Compound  Symmetry  Case  Theory  Remark  Result
HfO2/SiO2/Si0.5Ge0.5(001) (channel strained to Si)  -  mean line of the regular O atoms inside the amorphous SiO2 on the channel's upper face in a stack  PBEsol ΔSCF on HSE06 geometries  one small model of the interface; the alloy is an ordered stand-in  O 1s line position on the binding-energy scale (Si0.5Ge0.5 VBM at zero, calibrated to one measured line) 532.93 eV
hydroxylated monoclinic-phase HfO2 (-111), OH site density 2.3 per nm² terminal plus 2.3 per nm² bridging  -  reaction O-Zr(C5H5)(NMe2)2* + H2O → O-Zr(C5H5)(NMe2)(OH)* + HNMe2 (co-reactant's ligand exchange; following O-H* + ZrCp(NMe2)3 → O-Zr(C5H5)(NMe2)2* + HNMe2; the grafted Zr is bonded to two O of the surface), lateral cell area of 1.31 nm²  r²SCAN+rVV10  -  product-state bond length of the newly formed Zr–O bond 2.13 Å
bare CoSi2(111), ending in a Si-Co-Si trilayer  -  I atom (bonded to Ti, and to Si of the surface) of intact adsorbed TiI4, coverage 0.91 per nm²  RPBE ΔSCF on r²SCAN+rVV10 geometries  its lab check passed, but had no case like this; partly dissociated, with a bond stretched by over 18%; at best metastable, as a reacted form is lower  I 3d5/2 core-level binding energy relative to EF (calibrated against one experimental peak) 619.45 eV
the gas-phase dissociative electron attachment e⁻ + Si(GeH3)(NMe2)3 → Si(NMe2)3⁻ + GeH3  -  -  B2GP-PLYP-D3(BJ)//ωB97X-D3(BJ)  not checked against measurements  Eth (thermochemical, 0 K) 2.34 eV
hydroxyl-terminated bixbyite Y2O3(111) with 3.1 bridging OH groups per square nanometer  -  Cl atom (in ClMoO2; bonded to Mo, and to Y of the surface) of reacted MoO2Cl2 (split into ClMoO2 (on O and Y) and Cl (on Y)), surface concentration Γ = 0.52 nm⁻²  r²SCAN+rVV10  other products may be lower  Cl-Mo bond distance 2.44 Å; distance from adsorbate Cl to the bonded surface Y atom 2.91 Å; height z (z = 0 at the top heavy atom of the adsorbate-free surface) 1.7 Å
bare (0001)-oriented β-Si3N4 surface  -  Si atom (in F3Si; bonded to 3 F, and to N of the surface) of reacted SiF4 (split into F3Si (on N and Si) and F (on Si)), surface concentration Γ = 0.67 nm⁻²  PBEsol ΔSCF on r²SCAN+rVV10 geometries  its lab check passed, but had no case like this; the surface is metastable, as it has a lower form; other products may be lower  binding energy Eb of the silicon 2p3/2 level with respect to the vacuum level of the surface without adsorbates (calibrated to one measured line) 110.08 eV; Si 2p3/2 binding energy shift relative to the substrate peak 3.36 eV
AlN  -  Al_i defect, charge +3, Cs symmetry, local vibrational mode: the 2nd highest of 2, mostly of atoms other than the defect's Al, in a phonon gap  HSE06 at r²SCAN's lattice  its lab check passed, but had no case like this  mode frequency (harmonic) 600 cm^-1
(101)-oriented alpha-cristobalite SiO2 with 4.9 Q3 Si-OH surface sites per nm²  -  gain peak (mostly the O-H stretch of weakly hydrogen-bonded OH bonded to Si) in the infrared difference spectrum (after less before, reacting groups only, field normal to the surface, 20 cm-1 line width) of the step O-Mo(NMe2)3* → O-MoH(NMe2)2* + MeN=CH2 (earlier: Mo(NMe2)4 binds at O-H and loses NMe2 as HNMe2), A_cell = 1.6 nm²  r²SCAN+rVV10  such values missed their lab check in r2SCAN+rVV10; the product may have lower forms  harmonic normal-mode frequency 3269 cm^-1
IrSi  Pnma  Zn_Ir defect  PBEsol on r²SCAN geometries  not checked against measurements  solution energy of Zn relative to bulk Zn and bulk Ir 1.02 eV
ZnInGaO4  R3m  Ir on In's site, ordered model, neutral  DFT-r2SCAN  -  d(Ir–O) for the 6 closest O atoms 2.10 Å; Ir–O stretching force constant for the 6 nearest O neighbors 7.6 eV/Å²
hexagonal 2H-MoS2 (P63/mmc) with S sites 2.08% occupied by Se (7.7×10²⁰ dopants/cm³)  -  layered bulk, neutral dopants in a periodic supercell, undoped r2SCAN+rVV10 lattice parameters, without SOC  TASK on r²SCAN+rVV10 geometries  not checked against measurements  host-band free-carrier density normalised to the dopant density 0.00
amorphous Ta2O5 with a surface OH density of 4.7 nm⁻²  -  etch step *Ta + *OH + HI(g) → *Ta-I + H2O(g) (HI turning OH into H2O), initial-state d(Ta–O) = 1.86, 1.90, 1.93, 1.97, 2.16, 2.17 Å, 1.27 nm² surface cell  rev-vdW-DF2//r²SCAN+rVV10  not checked against measurements; a better way to the gas may need less; one patch of a glass that a learned potential made; the surface is metastable, as it has a lower form  desorption energy E_des of the volatile product 0.21 eV
I/MoSi2(112) (tetragonal, Si termination, Br precoverage 6.5 nm⁻²)  -  lateral cell area: 1.24 nm²  RPBE//rev-vdW-DF2  the same calculation in rev-vdW-DF2 missed its lab check on clean surfaces; the surface itself rearranges; the layer has a lower arrangement that the search missed  ΔE_ads (negative for stable adsorption) -1.30 eV; E_ads − E_ads(clean surface), positive if weaker 1.02 eV
free-standing single-layer graphene  -  recoil ejection of C from the surface, kick along the outward normal to the outermost C, 3 C-C bonds to the surface, 3.91 nm² cell at 0 K  RPBE on r²SCAN geometries  the same calculation in r2SCAN missed its lab check on differences between elements' cohesive energies; may be of another electronic state than r2SCAN's  energy required to fully detach neutral C without re-optimisation of any atomic positions 14.99 eV
Si2Zr  Cmcm  Sb solute, Δμi ≤ 0 and vacancy E_f ≥ 0 as the only bounds on the rich limits, no limits from other compounds  DFT-r2SCAN  this method missed its lab check  Zr-rich equilibrium activation enthalpy of diffusion via V_Si, with its most stable site as the zero of energy 0.84 eV; activation energy for Si-vacancy-mediated diffusion at equilibrium under Si-rich conditions, referenced to the most stable site 1.63 eV
gaseous SiCl(CH3)2(OCH2CH3)  -  -  ωB97X-D3(BJ)  -  molecular dipole moment 1.88 D
hydroxylated hexagonal La2O3(0001), with 10.0 OH per nm²  -  reaction O-Ta(NtBu)(NEt2)2* + H2O → O-Ta(NtBu)(NEt2)(OH)* + HNEt2 (co-reactant's ligand exchange; following O-H* + Ta(NtBu)(NEt2)3 → O-Ta(NtBu)(NEt2)2* + HNEt2; the grafted Ta is bonded to one O and one OH of the surface), 1.20 nm² cell  HSE06-D3(BJ)//r²SCAN+rVV10  not checked against measurements  precursor-state adsorption energy before reaction (negative = bound) -0.83 eV; ΔE_rxn from the separated reactants to the separated products -0.26 eV; overall reaction energy at the best site found, separated reactants to separated products -0.47 eV; reaction energy ΔE, separated reactants → adsorbed products (before desorption) -0.77 eV; desorption energy E_des (gaseous product) 0.51 eV
clean Si(001)-2×1  -  gain peak (mostly the Si-H stretch of SiH bonded to three Si) in the infrared difference spectrum (after less before, reacting groups only, field normal to the surface, 20 cm-1 line width) of the step SnH4(g) → SnH3* + H* (at neighbouring atoms of two dimers in one row (bare Si and bare Ge)), 2.4 nm² cell  r²SCAN+rVV10  not checked against measurements; the product may have lower forms  gain in integrated IR intensity per cell, taken as that of one line of matching height 10 km/mol
ZrO2(-111) (monoclinic, clean surface)  -  surface O atom (bonded to H and 2 Zr; 0.1 Å above the adsorbate-free surface's top heavy atom) beside reacted SiMe3(OH) (split into C3H9OSi (on Zr) and H (on O)), surface concentration Γ = 0.75 nm⁻²  HSE06 ΔSCF on r²SCAN+rVV10 geometries  its lab check passed, but had no case like this; other products may be lower  binding energy Eb of the oxygen 1s level with respect to the vacuum level of the surface without adsorbates (calibrated to one measured line) 536.56 eV; O 1s binding energy shift relative to the substrate peak 1.38 eV
glassy HfSiO4  -  reaction Hf-O + HBr → Hf-Br + H-O of one molecule with one Hf-O bond, single site chosen for a low-energy product: bond length 1.95 Å, Hf under attack with 6 O neighbors, departing O with 2 Hf neighbors and a bond angle of 107°  PBE0-D3(BJ) on r²SCAN+rVV10 geometries  a learned potential made the glass  calculated Eg (Γ point, unreacted cell without the molecule) 6.72 eV
surface reaction Al(CH2CHCH2)(CH3)_ads → Al(CH3)_ads + CH2CHCH2_ads on NiAl(100), Al termination  -  -  harmonic transition-state theory on rev-vdW-DF2  this method missed its lab check on barriers  log10(k1/s⁻¹), forward step, T = 200 °C 12.0; log10(k1/s⁻¹), forward step, T = 300 °C 12.1; log10(k1/s⁻¹), forward step, T = 400 °C 12.1; log10 of the reverse rate coefficient in s⁻¹ per surface site at 300 °C, for unit coverages of the reacting species 2.5
stibnite Sb2S3  Pnma  interstitial Ta, in the growth that favours it most, with chemical potentials relative to the elements of -2.56 eV for Ta  r²SCAN+rVV10 with HSE06 band edges  a lower state may be missing; not checked against measurements  formation energy in the -2 charge state with the Fermi level at the valence band maximum 6.12 eV; formation energy in the -3 charge state with the Fermi level at the valence band maximum 7.25 eV; formation energy in the -4 charge state with the Fermi level at the valence band maximum 9.27 eV
the reaction SiHI2* → SiI2* + H* on Ru/Si-terminated CsCl-type RuSi(110) precovered with 10.3 Si per nm²  -  0.97 nm² cell  RPBE//rev-vdW-DF2  not checked against measurements  reaction energy E_rxn, non-interacting separate adsorbates -0.69 eV
reaction Ir(MeCp)(cod)* → Ir(cod)* + (MeCp)* on Ir(111) precovered with 7.4 O per nm²  -  1.61 nm² cell, cod: 1,5-cyclooctadiene  r²SCAN+rVV10//rev-vdW-DF2  the same calculation in rev-vdW-DF2 missed its lab check on clean surfaces' barriers; DFT didn't follow the whole path; it binds differently on the clean surface; the clean surface's value is doubtful  change in transition-state energy from the clean surface, with both energies relative to the gas 0.71 eV
rhombohedral YOF  R-3m  interstitial Ag  r²SCAN with HSE06 band edges  a lower state may be missing; less sure for a partly filled d or f shell; the host's gap may be too narrow  ε(+1/-1) − Ev 5.40 eV; Ec − ε(+1/-1) 1.24 eV
perovskite (CaTiO3)_8 containing 2 Ca-site Na and 2 Ti-site Ta  -  single stress-free SQS, space group P1, pseudocubic axes a ≤ b ≤ c, single-domain response at 0 K and constant strain  DFT-PBEsol  the same calculation in r2SCAN+rVV10 missed its lab check; the perovskite cell's tilts and polarity may come from its cation order; a very soft mode makes the permittivity uncertain along one axis; the cell is polar, so this may be a frozen ferroelectric's response; r2SCAN+rVV10 overestimates undoped CaTiO3's permittivity  mean zero-frequency dielectric permittivity ε(0) 182; εs along a 266; static κ along the b axis 222; static dielectric tensor component εcc 57.8
clean (110) surface of molybdenum  -  C atom (bonded to H and 2 C, and to Mo of the surface; one of 2 alike) of intact adsorbed MgCp2, surface concentration Γ = 0.89 nm⁻²  r²SCAN ΔSCF on r²SCAN+rVV10 geometries  not checked against measurements; partly dissociated, with a bond stretched by over 18%  core-level C 1s binding-energy shift (relative to C bonded to H, 2 C and Mg in gaseous MgCp2, after adding the adsorbate-free surface's work function) -1.27 eV; initial-state part of the C 1s shift (relative to C bonded to H, 2 C and Mg in gaseous MgCp2, after adding the adsorbate-free surface's work function) 1.59 eV; final-state (screening) part of the C 1s shift (relative to C bonded to H, 2 C and Mg in gaseous MgCp2, after adding the adsorbate-free surface's work function) -2.86 eV
a-In-Zn-O (cation ratio In:Zn = 1:2)  -  Zn atom (bonded to 4 O; 3.77 Å from the defect) at interstitial H (charge +1; as a hydroxyl; nearest metals Zn at 2.3 Å, Zn at 2.4 Å, In at 2.5 Å, Zn at 2.5 Å and Zn at 2.6 Å)  HSE06 on r²SCAN geometries  such values missed their lab check; a learned potential made the glass  ⁶⁷Zn quadrupolar coupling constant C_Q 31.9 MHz
interstitial H in amorphous In-Al-Zn oxide (In:Al:Zn = 3:1:2)  -  Fermi level at the conduction band minimum, against ½H2  HISS  a learned potential made the glass; not checked against measurements  formation energy spread (1σ) over sites at charge +1 0.32 eV; SD over sites of the formation energy E_f in the -1 charge state (non-hydride configurations excluded at -1) 0.29 eV
amorphous In-Ga-Zn oxide (In:Ga:Zn = 3:2:1)  -  O atom (neighbours In at 2.06 Å (which has 6 O), In at 2.13 Å (5 O), Zn at 2.14 Å (5 O), In at 2.37 Å (4 O); 3.51 Å from the defect) at an O vacancy holding one H (charge -1; as H on metal; the missing O was bonded to 2 In, 1 Ga and 1 Zn; nearest metals Ga at 1.6 Å, In at 2.1 Å, In at 2.2 Å, Zn at 2.9 Å and Zn at 3.0 Å)  LAK ΔSCF on r²SCAN geometries  not checked against measurements; a learned potential made the glass; it may ionize in a larger cell; metals trap two of the electrons, and in HSE06 such forms are almost never as stable as charge +1; without the cell's charged background, about 0.2 eV higher per unit of positive charge  O 1s core-level shift (CLS) from the mean O binding energy in the pristine film -0.82 eV
reaction SiO* → O* + Si* on Si-terminated Mo3Si(110) precovered with 11.8 O per nm²  -  lateral cell area: 1.35 nm²  optB88-vdW//rev-vdW-DF2  the same calculation in rev-vdW-DF2 missed its lab check on clean surfaces' barriers; the layer has a lower arrangement that the search missed; the barrier may be too high, as the path starts above the reactants' lowest state; the saddle has no imaginary mode on a rigid slab; the surface itself rearranges; the layer rearranges into a higher form than its reference, and a lower one may exist; any barrier to entering the layer is left out  transition-state energy relative to the gas-phase reactant -0.75 eV
Rh  Fm-3m  Ar solute substituting for Rh at the edge dislocation with Burgers vector 1/2⟨110⟩, slip vector 1/2⟨110⟩ on (111), line sense along ⟨112⟩, one defect per 9.3 Å of dislocation length  DFT-PBEsol  the same calculation in r2SCAN missed its lab check in other metals  Eb to the dislocation, positive if attractive 1.45 eV